Relaxed structures from a DFT study of P on N's site beside a vacancy of N in free-standing monolayer h-BN

They can include metastable forms and reference structures, such as a clean host or a free molecule. Learned potentials proposed many of the starting structures, and made any amorphous part.

A slab (B81N79P, charge -2, net moment 1 μB), relaxed in r2SCAN+rVV10:
161
Lattice="22.4948 0 0 -11.2474 19.4811 0 0 0 16" pbc="T T F"
B 15.004 0.009 7.139
N 2.49 5.738 7.137
B 3.734 6.471 7.142
N 5.011 18.778 7.129
B 17.516 0.039 7.158
N 10.003 1.436 7.248
N 12.493 1.441 7.188
N 14.986 1.451 7.153
N 17.481 1.469 7.169
B 11.248 2.164 7.218
B 13.741 2.169 7.19
B 16.237 2.18 7.197
N 8.753 3.606 7.233
N 11.241 3.61 7.229
N 13.728 3.614 7.243
B -0.049 4.114 7.247
B 2.516 4.301 7.249
B 5.01 4.318 7.237
B 7.504 4.328 7.224
B 9.996 4.333 7.234
N 4.998 5.763 7.156
N 7.498 5.774 7.196
N 9.993 5.78 7.249
B 1.199 6.396 7.224
B 6.243 6.491 7.171
B 8.744 6.501 7.229
N 3.738 7.917 7.158
N 6.244 7.938 7.174
N 8.744 7.948 7.248
B 2.472 8.61 7.219
B 4.986 8.65 7.174
B 7.492 8.667 7.221
N 2.487 10.067 7.245
N 4.994 10.098 7.2
N 7.496 10.115 7.246
B 3.737 10.807 7.222
B 6.243 10.832 7.227
N 3.749 12.258 7.23
N 6.252 12.28 7.24
B 5 12.998 7.226
N 2.505 14.421 7.243
N 5.011 14.446 7.214
B 3.756 15.157 7.208
B 6.264 15.191 7.23
N 1.256 16.585 7.242
N 3.76 16.601 7.177
N 6.275 16.64 7.203
B 2.507 17.316 7.189
B 5.014 17.34 7.164
N 0.005 18.75 7.245
N 2.503 18.759 7.161
N 7.545 18.851 7.227
B 1.254 19.477 7.193
N 7.515 1.433 7.33
N 20.037 1.628 7.3
B 6.268 2.157 7.344
B 8.756 2.16 7.267
B 18.732 2.203 7.297
N 3.779 3.594 7.322
N 6.264 3.6 7.257
N 16.21 3.62 7.293
B 12.487 4.336 7.262
B 14.975 4.338 7.319
N -0.049 5.626 7.29
N 12.486 5.782 7.318
B 11.241 6.505 7.305
N 1.224 7.865 7.267
B 9.992 8.674 7.317
B 1.238 10.785 7.313
B 8.745 10.845 7.311
N 1.249 12.239 7.312
N 8.749 12.292 7.335
B 2.497 12.973 7.26
B 7.501 13.017 7.284
N 0.006 14.41 7.345
N 7.51 14.465 7.282
B 1.254 15.14 7.275
B 0.007 17.305 7.28
B 7.531 17.4 7.257
B -1.243 19.472 7.282
B 20.053 0.177 7.368
N 1.299 3.567 7.357
N 14.978 5.78 7.426
B 13.736 6.503 7.405
N 11.24 7.951 7.351
B -0.019 8.589 7.386
B 12.49 8.672 7.434
N -0.007 10.051 7.388
N 9.994 10.121 7.354
B 11.243 10.845 7.437
B 0.001 12.962 7.37
B 9.998 13.023 7.421
N 10.002 14.47 7.45
B -1.243 15.134 7.396
B 8.758 15.206 7.359
N -1.241 16.58 7.36
N 8.767 16.653 7.352
B -2.49 17.304 7.409
N -2.489 18.747 7.361
B -3.738 19.472 7.402
N 5.033 1.434 7.465
B 3.789 2.16 7.513
N 18.667 3.622 7.496
B 17.454 4.338 7.459
B -1.268 6.377 7.547
N -1.257 7.855 7.515
N 13.736 7.948 7.472
N 12.491 10.118 7.48
B -1.249 10.782 7.472
N -1.245 12.235 7.452
N 11.244 12.292 7.478
B -2.492 12.963 7.507
N -2.491 14.411 7.481
B -3.739 15.138 7.532
N -3.738 16.583 7.505
B 10.005 17.396 7.521
N -4.983 18.751 7.518
N 17.468 5.77 7.617
B 16.233 6.493 7.552
N 16.235 7.937 7.603
B -2.493 8.601 7.598
B 17.501 8.631 7.639
B 14.99 8.662 7.555
N -4.996 10.083 7.63
N -2.495 10.059 7.567
N 14.991 10.107 7.585
B -6.245 10.815 7.617
B -3.741 10.793 7.597
B 13.743 10.836 7.553
N -3.742 12.244 7.577
N -6.246 12.262 7.626
N 13.743 12.281 7.59
B -7.496 12.995 7.628
B -4.991 12.975 7.605
B 12.494 13.014 7.563
N -4.991 14.421 7.6
N 12.495 14.459 7.617
B -6.241 15.152 7.642
B 11.247 15.2 7.573
B -4.987 17.31 7.565
N 10.01 18.84 7.597
B -6.233 19.479 7.582
B 18.752 6.434 7.709
N -3.748 7.895 7.669
N -7.496 14.44 7.659
B -8.747 15.176 7.675
N -8.745 16.619 7.742
N -6.237 16.595 7.653
N 11.248 16.644 7.651
B -7.488 17.327 7.724
N -7.481 18.768 7.742
N 2.575 1.46 7.796
B -1.403 2.9 7.773
N -2.506 5.679 7.805
B -9.997 17.364 7.784
B 2.519 0.025 7.869
B 1.378 2.255 7.935
B 19.947 4.188 7.876
B 22.455 0.033 8.05
N -9.997 18.801 7.956
P -0.148 1.764 8.871

A slab (B81N79P, charge +1), relaxed in HSE06:
161
Lattice="22.4557 0 0 -11.2278 19.4472 0 0 0 16" pbc="T T F"
N 12.473 1.444 7.149
B 11.224 2.164 7.143
N 8.73 3.605 7.126
N 11.226 3.605 7.137
B 7.486 4.326 7.124
B 9.979 4.327 7.129
N 4.988 5.766 7.122
N 7.484 5.767 7.108
N 9.979 5.767 7.135
B 3.752 6.494 7.15
B 6.242 6.49 7.111
B 8.734 6.489 7.127
N 6.237 7.928 7.12
N 8.733 7.929 7.147
B 4.994 8.652 7.142
B 7.488 8.651 7.145
B 9.977 0.001 7.19
B 12.473 0.003 7.167
B 14.97 0.004 7.186
N 7.482 1.443 7.201
N 9.977 1.443 7.156
N 14.968 1.447 7.171
N 17.456 1.449 7.248
B 6.241 2.163 7.215
B 8.731 2.163 7.156
B 13.716 2.166 7.158
B 16.203 2.169 7.204
N 6.235 3.604 7.154
N 13.722 3.607 7.167
N 16.219 3.608 7.221
B 4.996 4.327 7.168
B 12.471 4.327 7.16
B 14.963 4.329 7.209
N 2.492 5.768 7.203
N 12.475 5.767 7.184
N 14.97 5.766 7.248
B 11.226 6.489 7.172
B 13.718 6.488 7.233
N 3.741 7.927 7.153
N 11.227 7.928 7.205
B 2.498 8.647 7.206
B 9.98 8.65 7.193
N 2.493 10.082 7.213
N 4.99 10.089 7.165
N 7.486 10.09 7.176
N 9.98 10.09 7.232
B 3.744 10.809 7.192
B 6.24 10.811 7.181
B 8.734 10.811 7.221
N 3.743 12.248 7.206
N 6.239 12.252 7.209
B 2.495 12.967 7.226
B 4.993 12.972 7.212
B 7.487 12.971 7.248
N 2.496 14.408 7.223
N 4.994 14.414 7.227
B 1.247 15.127 7.232
B 3.744 15.13 7.221
N 1.248 16.568 7.212
N 3.747 16.572 7.215
B -0.002 17.287 7.216
B 2.495 17.289 7.199
B 4.993 17.292 7.239
N -2.5 18.729 7.237
N -0.002 18.729 7.186
N 2.497 18.731 7.177
N 4.997 18.736 7.225
B 7.482 0.001 7.259
B 17.466 0.005 7.279
N 4.991 1.444 7.318
B 18.672 2.167 7.341
N 3.741 3.606 7.259
N 18.718 3.606 7.343
B 2.519 4.344 7.281
B 17.453 4.333 7.292
N 17.467 5.76 7.342
B 1.259 6.489 7.283
B 16.21 6.487 7.31
N 1.243 7.914 7.265
N 13.722 7.926 7.274
N 16.218 7.921 7.345
B -0.002 8.642 7.32
B 12.473 8.648 7.259
B 14.967 8.646 7.326
N -0.002 10.074 7.305
N 12.475 10.088 7.301
B -1.249 10.801 7.337
B 1.247 10.804 7.256
B 11.227 10.809 7.289
B 13.721 10.807 7.349
N -1.248 12.239 7.321
N 1.247 12.242 7.252
N 11.227 12.25 7.336
N 8.734 12.252 7.26
B -2.496 12.963 7.344
B -0.001 12.964 7.279
B 9.981 12.97 7.322
N -2.496 14.403 7.328
N -0.001 14.404 7.262
N 7.488 14.414 7.279
B -1.249 15.125 7.283
B 6.242 15.136 7.26
B 8.733 15.13 7.346
N -3.746 16.568 7.339
N -1.249 16.567 7.256
N 6.247 16.583 7.278
B -2.498 17.287 7.277
N -4.997 18.731 7.347
B 4.988 0.002 7.408
B 3.76 2.165 7.386
N -0.017 5.743 7.389
B -1.261 6.483 7.423
B 18.712 6.463 7.41
N -3.736 7.9 7.407
N -1.25 7.905 7.385
B -2.5 8.639 7.396
B 17.465 8.636 7.382
N -4.988 10.074 7.39
N -2.495 10.073 7.377
N 14.97 10.084 7.358
B -6.238 10.801 7.385
B -3.745 10.801 7.385
N -6.237 12.242 7.403
N -3.743 12.24 7.378
N 13.722 12.247 7.389
B -7.486 12.964 7.414
B -4.991 12.964 7.395
B 12.474 12.967 7.391
N -7.486 14.407 7.447
N -4.992 14.405 7.398
N 9.98 14.413 7.374
N 12.474 14.41 7.449
B -6.239 15.127 7.434
B -3.744 15.126 7.357
N 8.733 16.576 7.395
B -4.992 17.288 7.383
B 7.492 17.303 7.352
N 7.503 18.76 7.382
N 19.95 1.518 7.523
N 1.25 3.62 7.471
B 19.955 4.283 7.484
B 0.074 4.363 7.482
N -2.476 5.708 7.475
B -8.733 15.125 7.481
B 11.227 15.127 7.458
N -8.734 16.569 7.55
N -6.241 16.571 7.45
B -7.486 17.289 7.526
B 9.973 17.28 7.532
B 19.969 0.029 7.552
N 11.224 16.572 7.558
B -9.979 17.28 7.637
N -7.493 18.737 7.554
B 2.499 0.004 7.712
N 2.521 1.463 7.653
N 9.964 18.727 7.691
N -9.982 18.722 7.828
B 1.365 2.246 7.902
B 21.004 2.402 7.878
B 11.2 19.352 8.038
P -0.078 1.612 8.892

A slab (B81N79P, net moment 1 μB), relaxed in HSE06:
161
Lattice="22.4557 0 0 -11.2278 19.4472 0 0 0 16" pbc="T T F"
N 14.954 1.441 7.147
B 14.967 0 7.156
B 17.466 0.013 7.221
N 9.98 1.434 7.243
N 12.467 1.436 7.179
N 17.437 1.447 7.19
B 11.224 2.159 7.21
B 13.71 2.162 7.174
B 16.194 2.167 7.179
N 8.737 3.6 7.237
N 11.224 3.601 7.222
N 13.71 3.603 7.217
N 16.194 3.606 7.24
B 5.008 4.321 7.245
B 7.494 4.323 7.235
B 9.981 4.324 7.236
B 12.468 4.325 7.244
N 2.502 5.756 7.197
N 4.998 5.762 7.193
N 7.49 5.765 7.221
B 3.751 6.482 7.198
B 6.245 6.486 7.209
B 8.736 6.489 7.25
N 3.744 7.919 7.226
N 6.241 7.928 7.224
B 4.993 8.645 7.235
N 3.746 16.566 7.217
B 2.495 17.281 7.21
B 4.994 17.294 7.218
N -0.002 18.718 7.241
N 2.492 18.722 7.172
N 4.992 18.732 7.178
B 1.244 19.441 7.191
N 7.493 1.435 7.327
B 6.251 2.158 7.335
B 8.737 2.157 7.266
B 18.659 2.173 7.318
N 3.767 3.599 7.308
N 6.251 3.599 7.261
B 0.045 4.269 7.309
B 2.532 4.325 7.264
B 14.953 4.326 7.272
N 9.981 5.767 7.257
N 12.472 5.767 7.301
B 1.243 6.447 7.292
B 11.227 6.489 7.302
N 1.241 7.888 7.337
N 8.735 7.931 7.276
B 2.49 8.625 7.288
B 7.489 8.652 7.262
B 9.982 8.653 7.332
N 2.493 10.067 7.312
N 4.992 10.086 7.263
N 7.489 10.094 7.291
B 3.741 10.798 7.286
B 6.24 10.812 7.282
B 8.736 10.818 7.343
N 3.744 12.241 7.289
N 6.242 12.254 7.295
B 2.494 12.955 7.309
B 4.993 12.971 7.283
B 7.489 12.982 7.331
N 2.497 14.397 7.282
N 4.997 14.415 7.269
N 7.492 14.425 7.334
B 1.247 15.115 7.298
B 3.745 15.126 7.254
B 6.246 15.147 7.289
N 1.247 16.556 7.255
N 6.252 16.593 7.27
B -0.001 17.276 7.281
B 7.5 17.332 7.338
N 7.51 18.784 7.33
B -1.248 19.439 7.276
N 5.01 1.437 7.438
N 1.29 3.599 7.365
N 18.662 3.603 7.386
B 17.433 4.326 7.363
N -0.014 5.692 7.355
N 14.963 5.764 7.37
B 13.718 6.486 7.37
N 11.228 7.931 7.351
N 13.721 7.926 7.44
B -0.007 8.602 7.438
B 12.475 8.65 7.42
N -0.002 10.048 7.438
N 9.982 10.095 7.371
B 1.243 10.781 7.369
B 11.229 10.816 7.438
N 1.247 12.225 7.358
N 8.736 12.26 7.367
B 0 12.946 7.398
B 9.983 12.984 7.436
N 0.001 14.389 7.362
B -1.247 15.111 7.398
B 8.737 15.153 7.404
N -1.247 16.553 7.356
N 8.739 16.598 7.418
B -2.494 17.276 7.4
N -2.494 18.718 7.355
B -3.739 19.441 7.393
B 4.996 0 7.547
B 19.98 0.098 7.503
N 19.948 1.564 7.473
B 3.773 2.162 7.469
N 17.456 5.751 7.51
B -1.259 6.412 7.548
B 16.212 6.478 7.477
N -1.247 7.863 7.54
N 16.217 7.914 7.546
B 14.97 8.641 7.515
N 12.475 10.091 7.467
B -1.247 10.775 7.499
B 13.724 10.808 7.529
N -1.245 12.22 7.472
N 11.229 12.259 7.476
B -2.492 12.946 7.507
B 12.476 12.978 7.542
N -2.493 14.389 7.474
N 9.982 14.428 7.467
B -3.739 15.114 7.513
N -3.74 16.557 7.486
B -4.986 17.281 7.537
N -4.986 18.723 7.498
B 18.727 6.42 7.624
N -3.732 7.873 7.627
B -2.49 8.6 7.595
B 17.475 8.613 7.597
N -2.49 10.048 7.574
N -4.984 10.059 7.603
N 14.971 10.081 7.554
B -6.232 10.791 7.588
B -3.736 10.779 7.587
N -6.234 12.235 7.596
N -3.738 12.224 7.566
N 13.723 12.25 7.562
B -7.482 12.965 7.593
B -4.985 12.953 7.58
N -7.485 14.408 7.616
N -4.987 14.396 7.57
N 12.474 14.421 7.589
B -8.732 15.137 7.633
B -6.234 15.124 7.602
B 11.227 15.151 7.566
N -6.236 16.567 7.611
N 11.224 16.594 7.645
B 9.976 17.322 7.569
N 2.542 1.463 7.721
B 19.937 4.182 7.717
N -2.478 5.655 7.708
N -8.734 16.581 7.691
B -9.982 17.31 7.747
B -7.482 17.294 7.673
N -7.483 18.738 7.689
N 9.968 18.767 7.684
B 2.502 0.019 7.808
B 1.365 2.261 7.881
B 20.921 2.633 7.908
N -9.987 18.751 7.912
B 11.187 19.424 8.059
P -0.118 1.714 8.853

A slab (B81N79P, charge -1), relaxed in HSE06:
161
Lattice="22.4557 0 0 -11.2278 19.4472 0 0 0 16" pbc="T T F"
B 14.978 0.008 7.123
N 14.96 1.448 7.134
N 2.484 5.727 7.144
N 4.988 5.752 7.148
B 3.725 6.458 7.14
N 6.231 7.924 7.15
N 2.499 18.725 7.144
N 5.002 18.745 7.117
B 17.486 0.038 7.151
N 9.984 1.433 7.224
N 12.47 1.438 7.159
N 17.451 1.466 7.167
B 8.74 2.155 7.246
B 11.227 2.159 7.186
B 13.717 2.165 7.162
B 16.209 2.176 7.188
N 8.736 3.599 7.203
N 11.221 3.603 7.188
N 13.703 3.607 7.211
B 5 4.31 7.237
B 7.489 4.319 7.202
B 9.977 4.325 7.195
B 12.464 4.329 7.222
N 7.484 5.764 7.168
N 9.975 5.77 7.205
B 1.195 6.381 7.23
B 6.23 6.479 7.151
B 8.727 6.49 7.191
N 3.729 7.902 7.151
N 8.728 7.935 7.209
B 2.465 8.594 7.217
B 4.975 8.634 7.159
B 7.477 8.652 7.19
N 2.481 10.048 7.243
N 4.984 10.08 7.184
N 7.482 10.097 7.217
B 3.729 10.787 7.215
B 6.231 10.813 7.206
N 3.741 12.236 7.224
N 6.24 12.259 7.222
B 4.99 12.975 7.215
N 2.5 14.395 7.241
N 5.002 14.421 7.204
B 3.749 15.131 7.201
B 6.252 15.166 7.218
N 1.254 16.555 7.237
N 3.753 16.572 7.167
N 6.264 16.612 7.193
B 2.502 17.285 7.178
B 5.005 17.309 7.153
B 7.518 17.371 7.248
N 0.004 18.716 7.231
N 7.533 18.819 7.221
B 1.251 19.443 7.173
N 7.501 1.43 7.325
N 20.005 1.629 7.3
B 6.255 2.153 7.346
B 18.701 2.198 7.303
N 3.772 3.587 7.336
N 6.252 3.593 7.251
N 16.18 3.613 7.285
B -0.048 4.102 7.262
B 2.511 4.292 7.264
B 14.948 4.33 7.297
N -0.05 5.612 7.298
N 12.464 5.772 7.277
B 11.22 6.494 7.261
N 1.22 7.849 7.27
N 11.22 7.938 7.309
B 9.974 8.66 7.277
N 9.976 10.104 7.319
B 1.235 10.765 7.318
B 8.729 10.827 7.281
N 1.246 12.216 7.317
N 8.734 12.271 7.311
B 2.492 12.95 7.259
B 7.488 12.995 7.265
N 7.497 14.441 7.268
B 1.252 15.112 7.276
B 8.743 15.181 7.347
N 8.752 16.625 7.344
B 0.006 17.274 7.276
B -1.242 19.437 7.269
B 20.019 0.18 7.365
N 1.297 3.56 7.379
N 14.951 5.77 7.403
B 13.712 6.491 7.373
N 13.711 7.934 7.442
B -0.02 8.572 7.393
B 12.468 8.658 7.401
N -0.008 10.032 7.397
B 11.223 10.827 7.41
B 0.001 12.938 7.38
B 9.98 13.002 7.402
N 0.005 14.384 7.354
N 9.984 14.446 7.438
B -1.241 15.107 7.408
N -1.24 16.55 7.366
B -2.486 17.273 7.418
N -2.486 18.714 7.361
B -3.733 19.437 7.406
N 5.024 1.431 7.481
B 3.781 2.156 7.533
N 18.63 3.614 7.513
B 17.42 4.329 7.462
B 16.203 6.481 7.541
N -1.256 7.838 7.523
B 14.963 8.647 7.539
N 12.468 10.101 7.453
B -1.247 10.761 7.485
B 13.719 10.817 7.539
N -1.244 12.212 7.467
N 11.224 12.271 7.459
B -2.488 12.939 7.525
N -2.486 14.385 7.5
N -3.731 16.553 7.524
B 9.988 17.367 7.52
N -4.974 18.718 7.535
N 17.435 5.759 7.616
B -1.267 6.362 7.554
N 16.205 7.922 7.593
B -2.49 8.583 7.606
B 17.47 8.615 7.641
N -2.491 10.04 7.579
N -4.989 10.064 7.637
N 14.964 10.089 7.576
B -6.235 10.795 7.621
B -3.734 10.773 7.611
N -6.236 12.24 7.638
N -3.736 12.222 7.596
N 13.719 12.259 7.585
B -7.484 12.972 7.635
B -4.982 12.952 7.624
B 12.472 12.992 7.555
N -4.982 14.395 7.623
N 12.472 14.434 7.617
B -3.733 15.111 7.553
B 11.227 15.175 7.57
B -4.978 17.279 7.585
N 9.992 18.808 7.599
B -6.222 19.445 7.601
B 18.718 6.421 7.713
N -3.744 7.879 7.675
N -7.484 14.414 7.673
B -8.733 15.15 7.685
B -6.23 15.125 7.663
N -6.227 16.566 7.676
N 11.227 16.616 7.652
B -7.476 17.297 7.745
N 2.571 1.458 7.822
B -1.403 2.89 7.771
N -2.505 5.667 7.812
N -8.731 16.589 7.758
B -9.981 17.335 7.795
N -7.468 18.735 7.765
B 2.513 0.025 7.89
B 19.907 4.178 7.882
B 1.373 2.251 7.956
N -9.982 18.768 7.97
B 22.413 0.032 8.059
P -0.157 1.76 8.883

A slab (B81N79P, charge +1), relaxed in rev-vdW-DF2:
161
Lattice="22.5838 0 0 -11.2919 19.5581 0 0 0 16" pbc="T T F"
N 12.545 1.45 7.143
B 11.289 2.174 7.144
B 13.795 2.176 7.144
N 8.781 3.622 7.139
N 11.291 3.623 7.134
B 7.53 4.348 7.139
B 10.036 4.348 7.131
B 12.543 4.349 7.146
N 5.017 5.796 7.139
N 7.527 5.796 7.118
N 10.037 5.797 7.129
B 6.278 6.523 7.12
B 8.784 6.523 7.123
N 6.273 7.97 7.12
N 8.783 7.971 7.133
B 5.023 8.697 7.139
B 7.531 8.697 7.132
B 10.035 -0.001 7.194
B 12.545 0 7.159
B 15.056 0.001 7.165
B 17.567 0.002 7.248
N 7.526 1.448 7.216
N 10.035 1.448 7.164
N 15.054 1.452 7.152
N 17.558 1.455 7.219
B 6.277 2.173 7.233
B 8.782 2.173 7.169
B 16.297 2.178 7.179
N 6.271 3.622 7.175
N 13.801 3.624 7.151
N 16.313 3.626 7.197
B 5.025 4.349 7.188
B 15.05 4.35 7.185
N 2.507 5.797 7.214
N 12.546 5.797 7.162
N 15.057 5.796 7.219
B 3.774 6.527 7.161
B 11.291 6.522 7.153
B 13.797 6.522 7.203
N 3.763 7.968 7.156
N 11.292 7.97 7.175
N 13.802 7.969 7.234
B 2.512 8.692 7.203
B 10.038 8.696 7.165
B 12.545 8.695 7.218
N 2.508 10.136 7.204
N 5.019 10.143 7.153
N 7.529 10.145 7.153
N 10.038 10.144 7.193
B 1.255 10.862 7.243
B 3.766 10.867 7.179
B 6.276 10.87 7.159
B 8.784 10.869 7.186
B 11.292 10.868 7.241
N 1.255 12.308 7.237
N 3.765 12.314 7.188
N 6.275 12.318 7.18
N 8.784 12.319 7.218
B 2.51 13.038 7.209
B 5.021 13.042 7.187
B 7.53 13.042 7.21
N 0 14.483 7.249
N 2.511 14.487 7.205
N 5.023 14.493 7.198
N 7.531 14.493 7.238
B 1.255 15.21 7.217
B 3.766 15.213 7.197
B 6.278 15.219 7.224
N -1.256 16.658 7.249
N 1.256 16.66 7.2
N 3.769 16.664 7.192
N 6.283 16.674 7.243
B -0.001 17.383 7.21
B 2.51 17.385 7.182
B 5.022 17.387 7.209
N -2.513 18.833 7.242
N -0.001 18.833 7.183
N 2.512 18.835 7.162
N 5.026 18.84 7.197
B 7.525 -0.001 7.267
N 5.02 1.45 7.332
B 18.781 2.176 7.311
N 3.762 3.624 7.279
N 18.828 3.623 7.316
B 2.532 4.365 7.295
B 17.554 4.355 7.266
N 17.568 5.79 7.315
B 1.265 6.521 7.282
B 16.304 6.521 7.279
N 1.25 7.956 7.26
N 16.312 7.963 7.307
B -0.001 8.688 7.308
B 15.053 8.693 7.283
B 17.565 8.682 7.347
N -0.001 10.129 7.29
N 12.547 10.142 7.252
N 15.056 10.138 7.309
B -1.256 10.86 7.317
B 13.8 10.866 7.298
B 16.311 10.861 7.34
N -3.764 12.307 7.347
N -1.255 12.305 7.301
N 11.292 12.317 7.283
N 13.801 12.314 7.335
B -2.51 13.034 7.322
B 0 13.035 7.263
B 10.038 13.041 7.273
B 12.546 13.039 7.338
N -2.51 14.483 7.311
N 10.038 14.492 7.325
B -3.765 15.209 7.338
B -1.255 15.209 7.271
B 8.784 15.213 7.301
N -3.767 16.659 7.329
B -2.511 17.383 7.274
B 7.536 17.398 7.314
N -5.025 18.835 7.35
N 7.546 18.863 7.347
B 5.017 -0.001 7.413
B 3.781 2.175 7.398
N -0.017 5.77 7.378
B -1.266 6.517 7.407
B 18.819 6.498 7.386
N -3.757 7.943 7.379
N -1.257 7.947 7.368
B -2.514 8.685 7.373
N -5.016 10.129 7.351
N -2.509 10.127 7.352
B -3.765 10.86 7.353
N -6.273 12.309 7.358
B -7.528 13.036 7.366
B -5.019 13.035 7.359
N -7.529 14.486 7.405
N -5.02 14.485 7.369
N 12.546 14.489 7.4
B -8.783 15.209 7.439
B -6.274 15.21 7.404
B 11.292 15.211 7.411
N -6.277 16.662 7.431
N 8.784 16.667 7.352
B -5.02 17.383 7.374
B 20.083 0.025 7.519
N 20.066 1.521 7.495
N 1.255 3.639 7.478
B 20.071 4.306 7.461
B 0.063 4.378 7.471
N -2.49 5.739 7.455
N -8.784 16.661 7.518
N 11.289 16.662 7.518
B -7.529 17.384 7.508
B 10.031 17.376 7.493
N -7.536 18.84 7.549
B 12.548 17.375 7.607
B 2.513 0 7.706
N 2.534 1.467 7.655
N 10.022 18.83 7.658
N -10.04 18.824 7.808
B 1.369 2.253 7.901
B 21.132 2.403 7.86
B 11.262 19.459 8.016
P -0.083 1.608 8.882

A slab (B81N79P, net moment 1 μB), relaxed in rev-vdW-DF2:
161
Lattice="22.5838 0 0 -11.2919 19.5581 0 0 0 16" pbc="T T F"
N 15.04 1.45 7.131
B 13.788 2.175 7.147
B 15.052 0.001 7.169
B 17.565 0.014 7.238
N 10.036 1.445 7.242
N 12.538 1.446 7.168
N 17.537 1.455 7.179
B 11.287 2.173 7.194
B 16.287 2.18 7.151
N 8.786 3.623 7.234
N 11.287 3.624 7.188
N 13.788 3.625 7.167
N 16.287 3.628 7.19
B 7.536 4.35 7.248
B 10.037 4.351 7.212
B 12.539 4.352 7.193
B 15.04 4.352 7.213
N 2.516 5.791 7.233
N 5.026 5.798 7.232
N 7.532 5.801 7.233
N 10.037 5.802 7.225
N 12.543 5.802 7.237
B 3.772 6.521 7.238
B 6.279 6.526 7.237
B 8.785 6.529 7.24
N 2.506 18.831 7.198
N 5.02 18.84 7.207
B 1.25 19.554 7.204
N 7.535 1.445 7.337
B 8.786 2.172 7.267
B 18.767 2.186 7.303
N 3.788 3.622 7.35
N 6.286 3.622 7.288
B 0.042 4.291 7.314
B 5.036 4.349 7.282
B 2.545 4.352 7.299
B 17.535 4.352 7.313
N 15.049 5.799 7.299
B 1.249 6.485 7.317
B 11.291 6.529 7.251
B 13.797 6.526 7.298
N 3.765 7.966 7.268
N 6.276 7.975 7.254
N 8.785 7.979 7.268
N 11.292 7.979 7.3
B 2.504 8.676 7.327
B 5.021 8.697 7.275
B 7.531 8.704 7.279
B 10.038 8.706 7.306
N 5.02 10.145 7.308
N 7.53 10.153 7.316
B 3.762 10.862 7.337
B 6.275 10.876 7.323
N 3.765 12.313 7.349
N 6.276 12.326 7.346
B 5.02 13.048 7.343
N 2.51 14.482 7.348
N 5.024 14.499 7.335
B 3.765 15.214 7.32
N 1.254 16.653 7.306
N 3.766 16.663 7.277
N 6.286 16.69 7.327
B -0.002 17.377 7.317
B 2.508 17.382 7.257
B 5.022 17.395 7.268
N -0.003 18.827 7.263
B -1.256 19.553 7.287
B 6.286 2.173 7.356
N 1.296 3.622 7.391
N 18.77 3.625 7.355
N -0.016 5.724 7.363
B 16.304 6.517 7.409
N 1.247 7.934 7.364
N 13.799 7.974 7.367
B 12.546 8.703 7.359
B 15.055 8.693 7.446
N 2.506 10.126 7.357
N 10.038 10.156 7.356
N 12.546 10.152 7.418
B 1.25 10.845 7.408
B 8.784 10.882 7.356
B 11.293 10.881 7.414
N 1.253 12.298 7.407
N 8.785 12.333 7.395
B -0.001 13.023 7.437
B 2.507 13.031 7.368
B 7.53 13.058 7.378
N 0 14.474 7.409
N 7.533 14.51 7.39
B -1.255 15.2 7.432
B 1.254 15.204 7.355
B 6.28 15.236 7.35
N -1.255 16.651 7.389
B -2.509 17.378 7.42
B 7.541 17.433 7.384
N -2.509 18.827 7.367
N 7.551 18.894 7.362
B -3.762 19.554 7.403
B 20.093 0.102 7.525
N 5.037 1.449 7.464
N 20.062 1.577 7.479
B 3.794 2.177 7.505
N 17.555 5.787 7.451
B -1.268 6.451 7.538
N -1.257 7.91 7.531
N 16.308 7.962 7.477
B -0.008 8.654 7.45
B 17.573 8.665 7.54
N -0.003 10.108 7.458
N 15.056 10.142 7.493
B -1.255 10.839 7.505
B -6.269 10.856 7.539
B 13.802 10.873 7.48
N -1.254 12.292 7.49
N 11.292 12.331 7.47
N 13.8 12.323 7.532
B -2.508 13.022 7.515
B 10.039 13.061 7.455
B 12.546 13.055 7.534
N -2.508 14.474 7.493
N 10.038 14.513 7.501
B -3.762 15.203 7.524
B 8.785 15.241 7.451
N -3.763 16.654 7.501
N 8.787 16.695 7.464
N -5.016 18.832 7.51
B 5.024 0.002 7.569
B 18.831 6.459 7.579
N -3.756 7.921 7.579
B -2.507 8.652 7.569
N -5.014 10.119 7.554
N -2.507 10.107 7.555
B -3.76 10.843 7.558
N -6.271 12.308 7.563
N -3.761 12.296 7.551
B -7.526 13.042 7.571
B -5.015 13.029 7.564
N -7.529 14.493 7.614
N -5.017 14.481 7.569
N 12.544 14.506 7.601
B -8.783 15.227 7.645
B -6.272 15.213 7.606
B 11.29 15.239 7.594
N -6.273 16.664 7.625
B -5.016 17.383 7.551
B 10.031 17.423 7.607
B 20.051 4.208 7.698
N -2.496 5.69 7.68
N -8.785 16.678 7.717
N 11.287 16.691 7.682
B -7.526 17.395 7.697
N -7.527 18.847 7.717
N 10.024 18.878 7.714
B 2.515 0.022 7.844
N 2.556 1.475 7.759
B -10.04 17.412 7.78
B 1.369 2.275 7.911
B 21.044 2.661 7.905
N -10.045 18.862 7.947
B 11.249 19.542 8.087
P -0.129 1.732 8.869
